When the reaction LuOCl(g) → LuCl(g) + O(g) is calculated with CCSD(T)//ωB97X-D3(BJ) (remark: not checked against measurements), the bond dissociation energy at 0 K is 5.45 eV.